DFT results

formula  space group  system  theory  remark  result
tetragonal (P42/nmc) HfO2 with Si on 6.25% of the cation sites  -  clamped to the polar phase's (001) plane at -1% biaxial strain, in its own lowest orientation, one quasi-random Hf30Si2O64 cell  r2SCAN+rVV10  this method missed its lab check; the tetragonal cell is distorted, and is tetragonal only on average  mean static permittivity (at fixed strain) 29.9; static permittivity normal to the film (at fixed strain, with its fourfold axis in the film's plane) 32.9; lowest principal static permittivity (at fixed strain) 18.8; middle principal static permittivity (at fixed strain) 32.5; highest principal static permittivity (at fixed strain) 38.5
amorphous Al2O3  -  one Ar atom, at one cell's bottleneck, centred 2.03 Å from the nearest atom of the undisturbed glass, closest contact Ar to Al 2.37 Å  r2SCAN on r2SCAN+rVV10 geometries  not checked against measurements; a learned potential made the glass; bonds of the glass change; the gas only turns or shifts at the saddle  barrier to permeation (highest point of the easiest path through the glass, relative to the free gas) 5.00 eV; barrier to diffusion (highest point of the easiest path through the glass, relative to the lowest site) 2.98 eV
2H-tungsten(IV) sulfide  -  Sn_{S}  HSE06  -  transition level above valence band (0/-1) 0.63 eV; transition level below conduction band (0/-1) 0.96 eV; transition level above valence band (-1/-2) 1.12 eV; transition level below conduction band (-1/-2) 0.47 eV
Ruddlesden-Popper Sr3Ti2O7 supercell (2 f.u.) in which Ca replaces 2 of the Sr atoms  -  lowest arrangement found, stress-free, space group Cc, the ideal Ruddlesden-Popper cell's axes a ≤ b  PBEsol  the same calculation in r2SCAN+rVV10 missed its lab check; the cell is polar, so this may be a frozen ferroelectric's response  soft-mode frequency along a 143 cm-1; soft-mode frequency along b 143 cm-1; soft-mode frequency along c 223 cm-1; soft-mode share of the ionic permittivity along a 0.11; soft-mode share of the ionic permittivity along b 0.11; soft-mode share of the ionic permittivity along c 0.12
non-crystalline SiO2 with 4.1 surface OH groups per square nanometer  -  reaction O-H* + HfCl4 → O-HfCl3* + HCl at a full inhibitor layer of HCOOH (bound by HCOOH + OH* → CHO2* + H2O; 4.1 per nm²), less one molecule per cell,, 10 Pa gas pressure, 1.45 nm² cell  transition-state theory on ωB97M-V//r2SCAN+rVV10  not checked against measurements; one patch of a glass that a learned potential made; the slab has a lower form; with estimated vibrations  log10 of the net rate per site in s⁻¹, ignoring competing reactions (150 °C) 4.2; log10 of the net rate per site in s⁻¹, ignoring competing reactions (250 °C) 4.1; log10 of the net rate per site in s⁻¹, ignoring competing reactions (350 °C) 4.0
interstitial O at the coincidence interface of Si-terminated NiSi2(111) with Ti-terminated TiN(111)  -  one solute atom per 0.88 nm², with TiN strained -2.8% and -2.8% to fit a 7:12 surface-cell match at 10.9° rotation  PBEsol  not checked against measurements; an idealized interface, with no sites tried inside the TiN  segregation energy from an interstitial site in bulk NiSi2 (negative if bound) (most stable site) -1.89 eV
an isolated pair of neutral B and Al atoms  -  lowest electronic state found, head-on collision, by centre-of-mass energy  scalar-relativistic PBE0  not checked against measurements  distance of closest approach (at 1 eV) 1.517 Å; distance of closest approach (at 3 eV) 1.423 Å; distance of closest approach (at 10 eV) 1.224 Å; distance of closest approach (at 30 eV) 0.938 Å; distance of closest approach (at 100 eV) 0.640 Å; distance of closest approach (at 300 eV) 0.4396 Å
isolated system of one neutral lithium atom and one neutral tungsten atom  -  lowest electronic state found, relative to the separated-atom limit  scalar-relativistic ωB97M-V  not checked against measurements  interaction energy (0.125 Å apart) 9299.3 eV; interaction energy (0.15 Å apart) 6631.6 eV; interaction energy (0.2 Å apart) 3663.6 eV; interaction energy (0.25 Å apart) 2219.9 eV; interaction energy (0.3 Å apart) 1447.5 eV; interaction energy (0.35 Å apart) 990.2 eV
antiferrodistortive strontium titanium trioxide  -  v_{Sr}–H_{i} pair, charge 0, spin 1/2, about C1 symmetry, nucleus: O with 2 Ti at 2.06 to 2.09 Å and 2 Sr at 2.69 to 2.78 Å, with the most spin  HSE06  this charge is never the stable one; some of the distortion may be the host's own  net p spin on the atom (in its PAW sphere) 0.644 electrons
Pca2₁ Hf0.5Zr0.5O2 with 6.25% Ce on the cation sites  -  εxx = εyy = +1% referred to the polar phase's (111) plane, this phase's own lowest-energy orientation, one SQS realization, Hf15Zr15Ce2O64  HSE06 on r2SCAN+rVV10 geometries  not checked against measurements  theoretical band gap (counting any defect levels) 3.94 eV
dissociative electron ionisation of an isolated CHFBrI molecule giving neutral CFBrI, H⁺ and 2 outgoing electrons  -  -  ωB97M-V//ωB97X-D3(BJ)  -  thermochemical threshold energy at 0 K 17.52 eV
H/Si0.5Ge0.5(100)-(2×1) with two H per dimer, one on each atom  -  reacted InMe3 (split into CH3In (on Ge) and 2 × CH3 (on Si)), surface coverage 0.82 nm⁻²  r2SCAN on r2SCAN+rVV10 geometries  one random arrangement of the alloy; other products may be lower  shift of the vacuum level by the adsorbate (relative to the adsorbate-free surface) -0.46 eV
non-crystalline HfO2 carrying 6.7 OH per nm² of surface  -  O atom (bonded to H and C, and to Hf of the surface; donating an H bond to O) of intact adsorbed BuOH, surface coverage 0.84 nm⁻²  PBEsol ΔSCF on r2SCAN+rVV10 geometries  its lab check passed, but had no case like this; one small patch, and a learned potential made the glass  core-level O 1s binding energy (from the vacuum level of the adsorbate-free surface, calibrated to one measured line) 537.48 eV; core-level O 1s binding-energy shift (relative to the substrate's own line) 2.97 eV
H at an interstitial site in amorphous Ga-Zn oxide (Ga:Zn = 5:1 at. ratio)  -  sample average  DD-PBE0 + transition-state theory with r2SCAN prefactors  a learned potential made the glass; the activation energy is too high, to judge by measurements  log10 of the defect's diffusivity in cm²/s (charge +1, at 100 °C) -19.7; log10 of the defect's diffusivity in cm²/s (charge +1, at 200 °C) -15.8; log10 of the defect's diffusivity in cm²/s (charge +1, at 300 °C) -13.3; log10 of the defect's diffusivity in cm²/s (charge +1, at 400 °C) -11.5
clean W(110)  -  reaction C4H7O* + H2O → butanal + OH* at a full inhibitor layer of butanal (bound by butanal → C4H7O* + ½ H2; 4.0 per nm²), 1.48 nm² surface unit cell  RPBE//r2SCAN+rVV10  r2SCAN+rVV10 missed its lab check on layers' densities and losses; a higher saddle may lie on the way  activation barrier (from the adsorbed state) 1.45 eV; transition-state energy (relative to the separated reactants) 1.60 eV
O-transfer step from adsorbed RuO3 to the Ru(0001) surface, RuO3* → RuO2* + O*  -  -  r2SCAN+rVV10//rev-vdW-DF2  the same calculation in rev-vdW-DF2 missed its lab check; the saddle has no imaginary mode on a rigid slab  activation barrier from the adsorbed reactant 0.37 eV; energy of the transition state relative to the gas-phase reactant -5.23 eV
the aqueous half-reaction [Ir(OH)5(H2O)]⁻ + e⁻ ⇌ [Ir(OH)5(H2O)]²⁻  -  -  LC-ωPBE-D3(BJ)/SMD//B3LYP-D4 with no outer waters and a literature proton hydration energy  the same calculation in ωB97M-V/SMD missed its lab check; the method's mean absolute error on like measurements is 0.44 V  standard reduction potential vs SHE -0.68 V
one Cu atom on free-standing pristine monolayer InSe  -  -  RPBE on r2SCAN+rVV10 geometries  the same calculation in r2SCAN+rVV10 missed its lab check  binding energy (at its deepest site, against the free atom, positive if bound) 1.24 eV
ZnO in the P63mc structure containing 8.8×10²⁰ fluorine impurities per cubic centimeter on 2.08% of the oxygen lattice positions  -  neutral dopants arranged periodically, fixed undoped r2SCAN cell, without spin-orbit interaction  r2SCAN  not checked against measurements  Fermi level above the conduction band edge (undoped host with as many electrons in rigid bands) 1.060 eV; density of states at the Fermi level (undoped host with as many electrons in rigid bands) 1.7e+21 per eV per cm³
amorphous In-Ga-Zn oxide (In:Ga:Zn = 2:1:1)  -  Zn atom (bonded to 5 O; to 4 O without the defect; 3.79 Å from the defect) at an O vacancy (charge 0; the missing O was bonded to 3 In and 1 Zn; nearest metals Zn at 1.7 Å, In at 2.1 Å, In at 2.1 Å, In at 2.6 Å and In at 3.5 Å)  r2SCAN  such values missed their lab check; a learned potential made the glass  quadrupole coupling C_Q of ⁶⁷Zn 17.2 MHz; field-gradient asymmetry η 0.88
gas-phase dissociative electron attachment e⁻ + AlMe2(OSiH3) → AlMe(OSiH3)⁻ + CH3  -  -  PBE0-D3(BJ)//ωB97X-D3(BJ)  not checked against measurements  thermochemical threshold energy at 0 K 2.23 eV
ferroelectric LiTaO3  R3c  interstitial Al  r2SCAN with HSE06 band edges  a lower state may be missing; the guest may have taken a host atom's site  zero phonon line (hole capture at charge +2) 4.89 eV; relaxation energy (hole capture at charge +2) 0.81 eV; mean phonon energy (hole capture at charge +2) 88 meV; lower bound on the Huang Rhys factor (hole capture at charge +2) 9.2; classical barrier to nonradiative capture (hole capture at charge +2) 5.18 eV; emission width at 300 K (hole capture at charge +2) 0.65 eV
Si–Si bond cleavage by water in the Si cluster model SiH(SiH3)(OH)-SiH3 in the aqueous phase  -  3 additional explicit water molecules, pure water, associative mechanism  ωB97M-V/C-PCM//B3LYP-D4  this method missed its lab check; in ωB97M-V/SMD it lies below a neighboring minimum, so is no barrier from that side  Gibbs energy of the first transition state relative to the separated reactants (Si-O forms and 2 H transfers, 25 °C) 96.7 kJ/mol
gas-phase reaction B(NCO)3 → B(NCO)2 + NCO  -  -  a collision-limit estimate on PBE0-D3(BJ)  not checked against measurements  log10 of an upper bound on the high-pressure rate constant in s⁻¹ (200 °C) -40.3; log10 of an upper bound on the high-pressure rate constant in s⁻¹ (300 °C) -29.9; log10 of an upper bound on the high-pressure rate constant in s⁻¹ (400 °C) -22.6